Computed values

1. yttrium scandium selenide YScSe$_{3}$ (C2/m), substitutional Co impurity at the Sc site, site 2a: 0 0 0: r2SCAN+rVV10 with HSE06 band edges ZPL (e⁻ capture at q = 0) 0.88 eV, relaxation energy E$_{rel}$ (electron capture, initial charge 0) 0.40 eV, avg. phonon energy (e⁻ capture at q = 0) 22 meV, lower bound to the Huang-Rhys S factor for electron capture at a centre in charge state 0 18.1, classical electron capture barrier for charge state 0 0.15 eV, PL band maximum ħω_max for radiative capture of a CBM electron in charge state 0 0.48 eV
2. α-titanium carbosilicide, Ga as a dilute alloying solute: r2SCAN (remark: it replaces Si; with a chemical potential of -0.65 eV for the replaced atom) impurity solution energy relative to its pure element -0.71 eV
3. Ag$_{2}$SnTeS$_{2}$ (Imm2), neutral missing Ag atom, in the silver-rich limit: r2SCAN+rVV10 unrelaxed defect formation energy 0.91 eV
4. (100) intermetallic Y$_{5}$Ga$_{3}$ surface (P4/ncc), Y-terminated, with Y and Ga beneath: r2SCAN work function Φ 3.04 eV